formula & space group & system & theory & Au Mössbauer ΔE$_Q$ [mm/s] & EFG tensor eigenvalue V$_{zz}$ for Au [×10²¹ V/m²] & Au quadrupolar asymmetry parameter η$_Q$ \\
\hline
Mg2AuGa & P21/m & 197Au Mössbauer spectrum & r²SCAN & 1.98 & 18.5 & 0.23 \\